First-principles data

| Formula | Symmetry | System | Method | Remark | Result |
|---|---|---|---|---|---|
| SrCuPtGe2 (100) | I-4m2 | 12.9 Å film | HISS | doubtful: it includes the strain energy of another functional's geometry | surface energy 0.9 J/m² |
| hP12-tungsten diboride | - | Ni_W center, 1 in 16 | HSE06 | - | average DOS within approximately ±0.4 eV of the Fermi level 0.208 states/eV per atom |
| Ca2MgCu4 | I4/mcm | - | PET-OMAD-S (machine-learned potential) | without LO-TO splitting | top zone-centre optical mode 258 cm^-1 |
| Sr2Pd4ZnP3 | P-4m2 | - | HSE06 | - | average DOS within approximately ±0.4 eV of the Fermi level 0.346 states/eV per atom |
| Ti4Co5Ag | P4/mmm | (101) surface, 11.7 Å film | PBEsol | - | work function φ 3.9 eV |
| Y2Ag2Sn | P4/mbm | - | PET-OMat-S (machine-learned potential) | - | lowest zone-center optical phonon frequency (negative if imaginary) 46.66 cm^-1 |
| aluminum niobate (100) | I4_1md | 9.7 Å film | r2SCAN | - | E_vac − E_CBM 5.4 eV |
| Zr3TiS8 | R-3m | sheet, 3 layers | rVV10 | - | E_vac − E_CBM 5.8 eV |
| Tl2PbHfS4 | C2/c | neutral Pb_Tl center, 32-atom cell | HSE06 | - | calculated largest Eg near the Fermi energy 1.171 eV; calculated energy gap between occupied and unoccupied states 0.000 eV |
| Zn2WO4 | C2/c | - | HSE06 | - | calculated bandgap 2.1 eV |
| Hf3Si | I4/mmm | (100) surface, 6.2 Å film | LDA | - | work function φ 3.6 eV |
| Nb8In | I4/mmm | - | r2SCAN+rVV10 | - | average DOS within approximately ±0.2 eV of the Fermi level 0.976 states/eV per atom |
| niobium pentoxide | P-1 | Ni_Nb center, 1 in 8 | PBEsol | doubtful: it relaxed to a cell whose proportions differ from the given one's by over 8% | total magnetization of the cell 3 Bohr magnetons; maximum spin magnetic moment on a single atom 1.093 Bohr magnetons |
| UGeO4 | I4_1/a | - | r2SCAN | - | maximum spin magnetic moment on a single atom 1.971 Bohr magnetons |
| CrPd3Cu3 | - | (0001) film, about 11 Å thick (on the ordered crystal's own axes) | HSE06 | not the ground state; doubtful: the cells may be in different spin or electronic states, so their differences needn't come from the stated change | average DOS within approximately ±0.2 eV of the Fermi level 0.255 states/eV per atom; spin polarisation near the Fermi level 34.52 %; maximum spin magnetic moment on a single atom 3.741 Bohr magnetons |
| Zr3TiNb3N8 | R-3m | neutral V_Zr center, 30-atom cell | r2SCAN+SOC | - | average DOS within approximately ±0.4 eV of the Fermi level 0.263 states/eV per atom |
| Zr2TaSi2 | P4/mbm | Bi substituting for Si, 25% Bi | BEEF-vdW | doubtful: the average over energy may be far from the value at the Fermi level itself, and can even change the other way | average DOS within approximately ±0.4 eV of the Fermi level 0.465 states/eV per atom |
| Ta2Nb4As3P3 | Imm2 | neutral As vacancy (site 1 of 3), 48-atom cell, from the pure elements | mBEEF | doubtful: it includes the strain energy of another functional's geometry | energy of formation 4.1 eV |
| TiCoNiCu | P4mm | - | mBEEF | - | average DOS within approximately ±0.2 eV of the Fermi level 0.327 states/eV per atom; average vF 3.910 10⁵ m/s; spin polarisation near the Fermi level 5.08 %; maximum spin magnetic moment on a single atom 1.221 Bohr magnetons |
| PbCdSn2Se4 | C2/m | - | MS-PBEl | - | mean atomic volume 27 Å³/atom |
| Sr2Cu2HfSe5 | C2/m | (010) surface, 4.0 Å film | PBEsol | - | surface energy 0.5 J/m² |
| CaNbO4 (110) | P-1 | 7.5 Å film | TASK | - | ionization potential (IP) 5.9 eV |
| Ag2Hg6BiSbO12 | R-3 | - | BLYP | doubtful: it includes the strain energy of another functional's geometry | E_f -0.4 eV per atom |
| ScZr2Al | P4/mmm | neutral V_Zr center, 32-atom cell | r2SCAN | - | mean radial shift ⟨Δr⟩ of the defect's first neighbours (negative if inward) -0.025 Å; largest host-atom relaxation distance 0.135 Å |